Within CCSD(T)//ωB97X-D3(BJ), the electron-impact fragmentation of ReCl3 gas into the cation ReCl2⁺ and the atomic anion Cl⁻ (remark: not checked against measurements) is found to have an E_th (thermochemical, 0 K) of 8.60 eV.
Within r2SCAN meta-GGA, an O atom (bonded to 1 In, 1 Ga and 2 Zn at 1.96 to 2.28 Å) in amorphous multicomponent oxide with In, Ga and Zn cations in a mole ratio of 1:3:2 (melt-quench model no. 1, without defects) (remark: such values missed their lab check; a learned potential made the glass; the sign means little, as η is near 1) is found to have a NQCC C_Q for ¹⁷O of 2.15 MHz and an EFG asymmetry parameter η of 0.97.
Within RPBE//r2SCAN+rVV10, the reaction GeH2* → GeH* + H* (decomposition of an adsorbed fragment; the group's H moves to a surface Si atom that is two bonds from its site) bridging the two atoms of one dimer (Si and Si) on otherwise clean Si0.5Ge0.5(001)-2×1 with its in-plane lattice constant fixed to that of Si (strain −2.0%) (2.36 nm² slab cell) (remark: r2SCAN+rVV10 missed its lab check on barriers; one random arrangement of the alloy) is found to have an activation energy barrier (E_a) of 0.76 eV and a reverse barrier of 0.90 eV.
the third transition state for cleavage of the Si–Sn bond in the SiGeSn cluster model SiF3-SnH3 by OH⁻ in aqueous solution (3 further explicit waters, etchant at 1 mol/L, associative path; at this point: Si-O forms) was studied in ωB97M-V/SMD//B3LYP-D4, where its intrinsic atomic orbital partial charge on the central silicon atom equals 2.11 e, its IAO charge on the leaving Sn equals -0.18 e and its WBI(Si–O, forming) equals 0.04.
the splitting of the Ge–Ge bond of the SiGe model cluster Ge(GeH3)(SiH3)(OH)-GeH3 in water with HF2⁻ as the etching species (with 3 extra water molecules treated explicitly, 1 mol L⁻¹ etchant, direct pathway involving no adduct) was studied in LC-ωPBE-D3(BJ)/SMD//B3LYP-D4 (remark: this method missed its lab check; no saddle was found, so a constrained structure stands in for it), where its free energy of activation for step 1 (Ge-Ge bond rupture with Ge-F bond formation) relative to the separate reactants at 25 °C equals 145.9 kJ mol⁻¹.
the surface reaction WO(N(CH3)2)(ads) → WO(ads) + N(CH3)2(ads) on W(110) was studied in rev-vdW-DF2 (remark: this method missed its lab check), where its forward activation barrier from the adsorbed reactant equals 1.18 eV.
Within r2SCAN-D4//ωB97X-D3(BJ), dissociative electron attachment to gas-phase Fe(PF3)3 producing Fe(PF3)2⁻ and PF3 (remark: not checked against measurements) is found to have an E_th (thermochemical, 0 K) of 0.08 eV.
Within non-spin-polarized r2SCAN+rVV10//rev-vdW-DF2 in VASP, the decomposition of *SiF2CH3 to *CH3 and *SiF2 over TaSi2(10-12) (remark: the same calculation in rev-vdW-DF2 missed its lab check; these minima needn't be the lowest) is found to have an intrinsic forward barrier from the minimum immediately before the transition state of 0.527 eV and a barrier of the reverse reaction from the nearest minimum on the product side of the transition state of 0.653 eV.
Within DD-RSH-CAM, the B_{Te} defect in rhombohedral Sb2Te3 (Wyckoff position 6c, coordinated by 3 Sb at an average distance of 3.00 Å) is found to have a nearest-neighbor B-Te distance (charge state -1) of 2.25 Å, a B off-site displacement, q = -1 of 0.44 Å, a nearest-neighbor B-Sb distance (charge state -2) of 2.26 Å, a B off-site displacement, q = -2 of 0.64 Å, a nearest-neighbor B-Sb distance (charge state -3) of 2.21 Å and a B off-site displacement, q = -3 of 0.59 Å.
An I atom (bonded to Ge; one of 4 alike) of gaseous germanium tetraiodide (GeI4) (isolated, in vacuum) was studied in r2SCAN+rVV10, where its bond length d(I-Ge) equals 2.51 Å.
the gas-phase oxidative addition Rh(C2H4)Cp + CH3OH → RhH(C2H4)(CH3O)Cp was studied in r2SCAN-D4//ωB97X-D3(BJ) (remark: the same calculation in ωB97M-V missed its lab check on transition metals' reaction enthalpies), where its reaction enthalpy ΔH_r (298 K) equals -61.0 kJ mol⁻¹.
gaseous MoO(acac) (name: (acetylacetonato)oxomolybdenum) was studied in ωB97M-V//ωB97X-D3(BJ) (remark: spin-contaminated), where its Mo 4d character of the added electron's orbital in the geometry-optimised anion equals 75 %, its Mo 5s character of the added electron's orbital in the geometry-optimised anion equals 21 % and its RMS orbital radius of the additional electron in the relaxed negative ion equals 1.5 Å.
Within rev-vdW-DF2//r2SCAN+rVV10, acetylacetone (enol) adsorbed on α-cristobalite SiO2(101) with 4.9 Si-CH3 per nm² (adsorbed as the whole molecule, 0.61 per square nanometre) (remark: not checked against measurements; at best metastable, as a reacted form is lower in r2SCAN+rVV10) is found to have a binding energy to the surface (negative if bound) of -0.35 eV.
The reaction O-H* + Hf(NMe2)4 → O-Hf(NMe2)3* + HNMe2 (first ligand exchange) on OH- and H-covered GaAs(110), each outermost Ga bearing one OH and each outermost As one H (1.35 nm² slab cell) was studied in r2SCAN+rVV10, where its transition-state interatomic distance of the H–N bond made in the reaction equals 1.52 Å, its transition-state interatomic distance of the Hf–O bond made in the reaction equals 2.29 Å, its transition-state interatomic distance of the O–H bond broken in the reaction equals 1.07 Å, its transition-state interatomic distance of the Hf–N bond broken in the reaction equals 2.20 Å and its lower bound on the size of the imaginary frequency along the reaction coordinate at the TS equals 174 cm^-1.
Within LAK on r2SCAN geometries, an O atom (neighbours Zn at 1.89 Å (which has 2 O), Zn at 1.97 Å (4 O), Zn at 1.99 Å (4 O), Zn at 2.03 Å (4 O); 3.07 Å from the defect) at an O vacancy holding one H (charge 0; as H on metal; the missing O was bonded to 1 Ga and 3 Zn; nearest metals Zn at 1.8 Å, Ga at 1.9 Å, Zn at 2.2 Å, Zn at 2.7 Å and Zn at 3.5 Å) in amorphous multicomponent oxide with In, Ga and Zn cations in a mole ratio of 1:3:6 (remark: not checked against measurements; a learned potential made the glass; it may ionize in a larger cell; this form is never the stable one in HSE06) is found to have a one-third of the trace of the ¹⁷O hyperfine tensor of -50.4 MHz, an oxygen-17 principal hyperfine parameter A of smallest magnitude of -40.6 MHz, a ¹⁷O hyperfine tensor eigenvalue of second-largest magnitude of -40.7 MHz and a ¹⁷O hyperfine coupling A_zz (largest-magnitude principal value) of -69.9 MHz.
An F atom (bonded to Mo, and to Hf of the surface; one of 3 alike) of intact adsorbed MoF6 on hydroxylated monoclinic HfO2 (-111) facet with 2.3 terminal OH and 2.3 μ-OH groups per nm² (0.76 nm⁻² coverage) was studied in r2SCAN ΔSCF on r2SCAN+rVV10 geometries (remark: its lab check passed, but had no case like this; partly dissociated, with a bond stretched by over 18%), where its fluorine 1s ionisation energy referred to the adsorbate-free surface's vacuum level after calibration against a single measured line equals 690.00 eV.
a free pair of neutral beryllium and gallium atoms (lowest-lying state found, measured from the free-atom dissociation limit) was studied in scalar-relativistic Hartree-Fock (remark: not checked against measurements), where its pair interaction energy at an interatomic distance of 0.8 Å equals 60.31 eV, its pair interaction energy at an interatomic distance of 0.9 Å equals 39.62 eV, its pair interaction energy at an interatomic distance of 1 Å equals 27.08 eV, its pair interaction energy at an interatomic distance of 1.1 Å equals 18.92 eV, its pair interaction energy at an interatomic distance of 1.2 Å equals 13.31 eV and its pair interaction energy at an interatomic distance of 1.3 Å equals 9.305 eV.
Within scalar-relativistic r2SCAN, a free pair of neutral germanium and platinum atoms (lowest-lying state found, measured from the free-atom dissociation limit) (remark: not checked against measurements) is found to have a pair interaction energy at an interatomic distance of 0.8 Å of 508.4 eV and a pair interaction energy at an interatomic distance of 0.9 Å of 311.1 eV.
An O atom (neighbours Ga at 1.85 Å (which has 4 O), Ga at 1.91 Å (5 O), Ga at 1.92 Å (4 O)) in low-density a-InGaZnO4 model with ρ = 5.24 g·cm⁻³ (melt-quench model no. 2, without defects) was studied in HSE06 ΔSCF on r2SCAN geometries (remark: not checked against measurements; a learned potential made the glass), where its XPS chemical shift ΔE_b of the O 1s level relative to its mean in the defect-free film equals 0.71 eV.
Within r2SCAN+rVV10, near-interface V_S, amorphous SiO2 on 1L MoS2 (1.5 Å into the monolayer MoS2 from interface 1, total charge 0, reaction: the S vacancy + H2 → 2 H on its cations) (remark: one path at one site in one model; a lower spin state wasn't relaxed; not checked against measurements) is found to have an E_TS − E(site⁰) − E(H2, gas) of 0.67 eV.
A surface O atom (bonded to 3 Ru, and to Hf of the adsorbate; 0.2 Å above the adsorbate-free surface's top heavy atom) beside intact adsorbed HfCl4 on Ru(0001) slab with an ordered (2×2) overlayer of O adatoms in threefold hcp positions (¼ monolayer) (0.99 nm⁻² coverage) was studied in r2SCAN on r2SCAN+rVV10 geometries, where its net Bader charge of the oxygen atom in the ground state equals -1.07 e and its Bader charge on core-ionised O, counting the hole's positive charge equals -0.74 e.
An In atom (bonded to 4 O and 1 H; to 4 O without the defect; 2.28 Å from the defect) at interstitial H (charge -1; as H on metal; nearest metals In at 1.9 Å, In at 2.3 Å, In at 2.9 Å, Ga at 3.1 Å and Ga at 3.4 Å) in amorphous multicomponent oxide with In, Ga and Zn cations in a mole ratio of 10:1:1 was studied in HSE06 on r2SCAN geometries (remark: such values missed their lab check, which had only other elements; a learned potential made the glass; usually not the lowest form at this charge), where its ¹¹⁵In nuclear quadrupole coupling constant (C_Q) equals -166 MHz.
The initial uptake of bis(tert-butylimido)bis(dimethylamido)molybdenum after the inhibitor bis(dimethylamino)dimethylsilane (100 Pa; a layer with a one-molecule gap in each cell wherever it stays) on bare (100) face of TiN vs. amorphous SiO2 with 4.1 OH per nm² (precursor supplied at 10 Pa) was studied in transition-state theory on rev-vdW-DF2//r2SCAN+rVV10 (no better than guessing on published processes) (remark: this method missed its lab check on sticking probabilities; first steps on ideal surfaces, not a film's selectivity; one patch of a glass that a learned potential made; the slab has a lower form; this approach missed its lab check on selectivity; uptake on SiO2 is rough; uptake on TiN(100) may be too high), where its log₁₀ of the uptake selectivity ratio, TiN(100) over SiO2, at 150 °C equals 9.0 and its log₁₀ of the uptake selectivity ratio, TiN(100) over SiO2, at 250 °C equals 9.6.
The etch reaction GaF3(s) + 2 CH3OH(g) → GaF(OCH3)2(g) + 2 HF(g) of GaF3 bulk phase in R-3c was studied in r2SCAN+rVV10, where its energy of the overall reaction per atom removed equals 3.40 eV.